DFT results

At the an independent-particle absorption spectrum (r²SCAN, shifted to HSE06's gap) level, Zn₂TiGeN₄ (space group #7) (gap: HSE06, wavelength: 589, thickness: 500) shows a computed offset of the absorption edge above E_g of 0.30 eV, a n(589 nm) of 2.50 and a birefringence at 589 nm of 0.048.
At the PBEsol, for the best-conducting or the mean polarisation level, Y₃N₂S (space group #164) (wavelength: 555, thickness: 200) shows a lowest plasmon energy for the electric field along the most conductive direction or averaged over directions of 1.78 eV and a photon energy at which the interband ε_2 reaches 1 for the best-conducting or the mean polarization of 0.70 eV.
According to r2SCAN meta-GGA, vanadium(II) oxide (space group #59) has a shear modulus G of 99 GPa and a Young modulus of 252 GPa.
According to r²SCAN+DMFT at 600 K with a fixed double counting, paramagnetic, LaIr₃B₂ (space group #191) (double counting: fixed, kelvin: 600) has a DMFT bandgap E_g in the PM phase of 0.0 eV, a DMFT mass renormalization of 1.06 and a largest long-lived local moment along one axis in paramagnetic DMFT of 0.00 μ_B. Measurements on LaIr3B2 (CaCu5 type (hP6), P6/mmm) find a band gap of 0 eV (a metal, no gap).
According to r2SCAN meta-GGA, a (100)-oriented surface of YGeO₂(AsO₄) (space group #11) has a specific surface energy of 0.81 J m-2.
According to DFT (PBEsol), Pr2Zn4AsSe3S2 (space group R3m) has a ρ_calc of 5.51 g cm⁻³, a formation energy with respect to competing phases of 50 meV per atom and a N(E_F) of 0.12 per eV per atom.
At the Boltzmann equation in r²SCAN level, GeSiB₃₈As₃₈ (space group #143) shows a mean relative phonon linewidth at 300 K (BTE, r2SCAN) of 0.05 %.
According to r2SCAN meta-GGA, LiZrPtIn (space group #216) has a computed minimum direct band gap of 1.83 eV.
According to r2SCAN meta-GGA, SnGeTe₂ (space group #160) (remark: with spin-orbit coupling) has a formation energy with respect to competing phases of 31 meV per atom.
According to r2SCAN meta-GGA, BaOs₂Si₂ (space group #139) has a mean atomic volume of 20.5 Å^3/atom.
According to Boltzmann equation in r²SCAN, SiB₄O₈ (space group #5) (temperature: 900) has a lattice thermal conductivity (κ_xx + κ_yy + κ_zz)/3 at 900 K (r2SCAN, BTE) of 12.82 W/(m K), a worst-direction phonon thermal conductivity k_ph at 900 K (Boltzmann transport, r2SCAN) of 10.13 W/(m K), a lattice thermal conductivity anisotropy ratio κ_max/κ_min at 900 K (BTE, r2SCAN) of 1.65, a mean relative phonon linewidth at 900 K (BTE, r2SCAN) of 2.06 % and a r2SCAN BTE coherent share of κ_lat at 900 K of 7.47 %.
At the r²SCAN+U level, NiGeO₃ (space group #12) shows a net magnetization of 0.00 μ_B/atom.
At the r2SCAN meta-GGA level, Ca3Sc4O8 (space group C2/m) shows a formation enthalpy of -3.38 eV per atom.
According to derived from AMSET without the carriers' screening of phonons (r²SCAN's bands fitted to HSE06's, with spin-orbit coupling), and from the phonons' Boltzmann equation (r²SCAN+rVV10), HgIn₂Te₄ (space group #112) (temperature: 300) has a peak p-type ZT at 600 K with the lattice thermal conductivity scaled from 300 K of 0.76.
According to AMSET without the carriers' screening of phonons (r²SCAN's bands fitted to HSE06's, without spin-orbit coupling), Sn₂TeSe (space group #26) (temperature: 900, bands: hse06, carriers: electrons, doping: 19) has a ratio of POP to total scattering rate for electrons in the pristine crystal at T = 900 K of 78 %, an electron POP scattering rate at 900 K (undoped crystal) of 134.4 per ps and a thermoelectric power from AMSET for 10¹⁹ electrons/cm³ at 900 K of -440 μV K⁻¹.
At the HSE06 hybrid DFT level, TaSiO₄ (space group #12) shows a net magnetization of 0.00 μ_B/atom.